Relaxed structures from a DFT study of these cases:
- the reaction O(surface) + 2 HBr(g) → 2 Br(surface) + H2O(g) on initially bare amorphous Al2O3, after replacing 0.9 O per nm² by 2 Br each
- the reaction O(surface) + Br2(g) → 2 Br(surface) + 1/2 O2(g) on initially bare amorphous Al2O3, after replacing 0.9 O per nm² by 2 Br each
- the reaction O(surface) + 2 HBr(g) → 2 Br(surface) + H2O(g) on initially bare amorphous Al2O3, after replacing 2.7 O per nm² by 2 Br each
- the reaction O(surface) + Br2(g) → 2 Br(surface) + 1/2 O2(g) on initially bare amorphous Al2O3, after replacing 2.7 O per nm² by 2 Br each
- the removal of one surface atom as AlBr3(g) on initially bare amorphous Al2O3, after replacing 2.7 O per nm² by 2 Br each
- the reaction O(surface) + 2 HBr(g) → 2 Br(surface) + H2O(g) on initially bare amorphous Al2O3, after replacing 5.4 O per nm² by 2 Br each
- the reaction O(surface) + Br2(g) → 2 Br(surface) + 1/2 O2(g) on initially bare amorphous Al2O3, after replacing 5.4 O per nm² by 2 Br each
- the removal of one surface atom as AlBr3(g) on initially bare amorphous Al2O3, after replacing 5.4 O per nm² by 2 Br each

They can include metastable forms and reference structures, such as a clean host or a free molecule. Learned potentials proposed many of the starting structures, and made any amorphous part.

The surface at one coverage (Al36Br2H6O56), relaxed in r2SCAN+rVV10 with the first 52 atoms held:
100
Lattice="10.3634 0 0 -0.0736 10.699 0 0 0 30" pbc="T T F"
H 0.559 4.656 2
H 9.607 0.713 2.199
H 5.632 10.403 2.731
O 0.467 5.129 2.829
O 9.748 10.666 2.761
H 9.216 6.821 3.071
O 5.081 10.394 3.52
H 5.85 3.325 3.611
H 1.074 0.032 3.696
O 8.667 6.339 3.703
O 9.895 2.857 3.856
O 7.309 9.059 3.923
O 7.394 1.112 4.008
O 5.21 2.731 4.013
O 2.407 3.369 4.13
Al 9.449 4.684 4.081
Al 1.776 5.05 4.104
O 2.843 6.349 4.106
Al 8.641 10.293 4.097
O 1.708 0.529 4.281
Al 1.059 2.227 4.485
Al 5.694 1.061 4.626
O 7.882 4.029 4.639
O 9.609 8.793 4.656
Al 8.473 2.212 4.85
Al 5.698 9.097 4.78
Al 8.071 7.672 4.858
O 3.776 9.044 5.201
Al 3.864 3.176 5.336
O 0.419 4.942 5.326
O 9.387 0.712 5.424
Al 3.141 7.388 5.432
O 4.031 1.361 5.509
O 6.329 7.542 5.528
Al 2.936 10.63 5.5
O 5.972 10.427 5.972
Al 6.879 4.149 6.114
O 0.801 2.328 6.245
O 5.134 4.168 6.174
Al 10.305 8.272 6.16
O 1.593 7.613 6.329
O 9.011 7.104 6.36
O 7.605 2.534 6.503
O 2.728 4.054 6.619
Al 0.226 0.58 6.739
O 4.096 6.629 6.674
Al 0.954 4.024 6.781
O 1.936 10.629 6.955
O 7.274 5.504 7.122
Al 5.875 6.843 7.183
O 9.971 9.604 7.252
Al 4.009 4.947 7.604
Al 5.953 10.151 7.69
Al 8.911 5.99 7.755
Al 8.147 1.923 8.029
O 10.026 4.526 7.977
Al 1.886 7.182 8.026
O 6.342 8.408 8.139
O 9.834 1.414 8.19
O 7.285 0.447 8.523
O 4.448 10.555 8.535
O 2.43 5.618 8.584
O 5.191 5.975 8.645
O 0.099 7.339 8.594
O 4.627 3.493 8.674
Al 2.59 10.4 8.663
O 2.607 8.549 8.807
Al 10.154 9.114 8.959
O 7.674 3.159 9.148
O 2.417 1.538 9.179
Al 0.672 1.408 9.512
O 0.847 10.376 9.52
O 8.609 5.991 9.627
Al 3.581 2.654 9.823
Al 6.039 3.241 9.772
Al 9.627 4.239 9.835
Al 6.899 8.337 9.835
O 8.574 9.068 9.817
Al 7.78 10.682 10.196
Al 4.853 0.034 10.328
O 0.086 2.735 10.431
Al 2.275 5.326 10.361
Al 5.011 6.035 10.362
O 5.078 1.795 10.469
Al 10.126 6.885 10.511
O 0.553 5.337 10.558
Al 2.611 8.364 10.623
O 6.273 9.836 10.594
O 3.043 3.907 10.834
O 6.415 7.023 10.828
O 5.991 4.617 10.9
O 3.409 6.706 10.859
O 0.928 8.08 10.916
O 3.383 9.899 10.878
Al 7.536 5.53 11.123
O 8.499 1.109 11.221
O 8.593 4.118 11.381
Al 9.266 2.532 11.81
Br 8.845 6.962 12.621
Br 10.118 2.391 13.888

The surface at one coverage (Al36Br6H6O54), relaxed in r2SCAN+rVV10 with the first 52 atoms held:
102
Lattice="10.3634 0 0 -0.0736 10.699 0 0 0 30" pbc="T T F"
H 0.559 4.656 2
H 9.607 0.713 2.199
H 5.632 10.403 2.731
O 0.467 5.129 2.829
O 9.748 10.666 2.761
H 9.216 6.821 3.071
O 5.081 10.394 3.52
H 5.85 3.325 3.611
H 1.074 0.032 3.696
O 8.667 6.339 3.703
O 9.895 2.857 3.856
O 7.309 9.059 3.923
O 7.394 1.112 4.008
O 5.21 2.731 4.013
O 2.407 3.369 4.13
Al 9.449 4.684 4.081
Al 1.776 5.05 4.104
O 2.843 6.349 4.106
Al 8.641 10.293 4.097
O 1.708 0.529 4.281
Al 1.059 2.227 4.485
Al 5.694 1.061 4.626
O 7.882 4.029 4.639
O 9.609 8.793 4.656
Al 8.473 2.212 4.85
Al 5.698 9.097 4.78
Al 8.071 7.672 4.858
O 3.776 9.044 5.201
Al 3.864 3.176 5.336
O 0.419 4.942 5.326
O 9.387 0.712 5.424
Al 3.141 7.388 5.432
O 4.031 1.361 5.509
O 6.329 7.542 5.528
Al 2.936 10.63 5.5
O 5.972 10.427 5.972
Al 6.879 4.149 6.114
O 0.801 2.328 6.245
O 5.134 4.168 6.174
Al 10.305 8.272 6.16
O 1.593 7.613 6.329
O 9.011 7.104 6.36
O 7.605 2.534 6.503
O 2.728 4.054 6.619
Al 0.226 0.58 6.739
O 4.096 6.629 6.674
Al 0.954 4.024 6.781
O 1.936 10.629 6.955
O 7.274 5.504 7.122
Al 5.875 6.843 7.183
O 9.971 9.604 7.252
Al 4.009 4.947 7.604
Al 5.809 10.251 7.694
Al 8.941 6.048 7.759
O 10.155 4.658 7.955
Al 1.845 7.143 8.046
Al 8.121 1.894 8.053
O 4.339 0.242 8.228
O 9.799 1.395 8.159
O 6.108 8.49 8.181
O 7.229 0.431 8.505
O 0.126 7.316 8.5
O 5.214 5.9 8.621
O 4.651 3.374 8.717
O 2.46 5.586 8.71
Al 2.497 10.331 8.72
O 2.607 8.457 8.906
Al 10.073 8.994 8.903
Al 3.954 1.794 9.085
O 2.259 1.464 9.237
O 7.649 2.841 9.545
O 8.567 5.818 9.501
O 0.808 10.201 9.547
Al 0.461 1.298 9.661
O 8.503 9.036 9.697
Al 9.985 4.67 9.776
Al 6.824 8.479 9.81
Al 5.929 3.179 10.016
Al 7.895 10.674 10.115
O 0.04 2.999 10.212
Al 5.152 6.066 10.322
O 5.121 1.652 10.474
Al 2.403 5.475 10.49
O 3.613 9.987 10.588
O 9.26 0.918 10.724
Al 2.913 8.43 10.686
O 6.491 7.101 10.751
O 6.419 9.943 10.762
O 6.129 4.686 10.908
O 0.716 5.592 10.896
O 3.614 6.761 10.861
Al 7.636 5.686 11.006
Al 8.809 2.633 11.061
Al 5.027 0.101 11.353
O 8.903 4.452 11.518
Br 3.195 3.724 11.701
Br 1.315 8.364 12.335
Al 10.171 5.4 12.434
Br 7.384 2.126 12.827
Br 8.509 7.006 12.954
Br 4.621 10.626 13.587
Br 0.697 4.507 14.264

The surface at one coverage (Al36Br12H6O51), relaxed in r2SCAN+rVV10 with the first 52 atoms held:
105
Lattice="10.3634 0 0 -0.0736 10.699 0 0 0 30" pbc="T T F"
H 0.559 4.656 2
H 9.607 0.713 2.199
H 5.632 10.403 2.731
O 0.467 5.129 2.829
O 9.748 10.666 2.761
H 9.216 6.821 3.071
O 5.081 10.394 3.52
H 5.85 3.325 3.611
H 1.074 0.032 3.696
O 8.667 6.339 3.703
O 9.895 2.857 3.856
O 7.309 9.059 3.923
O 7.394 1.112 4.008
O 5.21 2.731 4.013
O 2.407 3.369 4.13
Al 9.449 4.684 4.081
Al 1.776 5.05 4.104
O 2.843 6.349 4.106
Al 8.641 10.293 4.097
O 1.708 0.529 4.281
Al 1.059 2.227 4.485
Al 5.694 1.061 4.626
O 7.882 4.029 4.639
O 9.609 8.793 4.656
Al 8.473 2.212 4.85
Al 5.698 9.097 4.78
Al 8.071 7.672 4.858
O 3.776 9.044 5.201
Al 3.864 3.176 5.336
O 0.419 4.942 5.326
O 9.387 0.712 5.424
Al 3.141 7.388 5.432
O 4.031 1.361 5.509
O 6.329 7.542 5.528
Al 2.936 10.63 5.5
O 5.972 10.427 5.972
Al 6.879 4.149 6.114
O 0.801 2.328 6.245
O 5.134 4.168 6.174
Al 10.305 8.272 6.16
O 1.593 7.613 6.329
O 9.011 7.104 6.36
O 7.605 2.534 6.503
O 2.728 4.054 6.619
Al 0.226 0.58 6.739
O 4.096 6.629 6.674
Al 0.954 4.024 6.781
O 1.936 10.629 6.955
O 7.274 5.504 7.122
Al 5.875 6.843 7.183
O 9.971 9.604 7.252
Al 4.009 4.947 7.604
Al 5.828 10.146 7.688
Al 9.025 6.106 7.767
O 10.198 4.74 7.944
O 9.611 1.371 8.112
Al 7.962 1.964 8.106
Al 1.816 7.118 8.092
O 6.332 8.423 8.123
O 6.701 0.798 8.505
O 5.338 5.685 8.586
O 0.051 7.21 8.618
Al 2.563 10.285 8.604
O 2.356 5.544 8.657
O 4.329 10.47 8.65
O 2.06 8.639 8.838
Al 0.142 9.161 8.953
O 7.694 3.421 9.142
Al 6.839 5.031 9.239
O 8.038 6.485 9.29
O 1.084 0.036 9.45
Br 4.204 2.827 9.442
Al 0.961 4.631 9.445
O 1.105 2.957 9.568
Al 0.161 1.543 9.651
Al 7.245 8.303 9.691
O 8.993 8.778 9.935
Al 5.47 0.774 9.969
Al 9.571 7.038 10.402
O 6.681 9.919 10.417
O 9.094 1.471 10.688
O 0.051 5.424 10.682
Al 7.629 3.111 10.95
O 6.802 4.749 11.008
O 6.623 1.671 11.118
O 6.294 7.625 11.145
Al 7.871 0.389 11.224
O 4.53 10.59 11.371
Br 1.029 7.967 11.843
Al 5.656 9.195 11.806
Al 6.991 6.196 12.037
O 8.709 6.601 11.972
Al 10.182 5.655 12.485
Br 1.512 0.831 12.657
Al 3.727 0.392 12.833
Br 8.943 3.49 12.957
Br 2.077 4.643 13
Br 7.653 9.962 13.268
Br 4.168 8.839 13.689
Br 4.799 1.949 14.07
Br 6.13 5.932 14.098
Br 10.03 6.297 14.89
Al 1.572 4.893 15.342
Br 0.895 2.923 16.171
Br 3.13 6.081 16.427
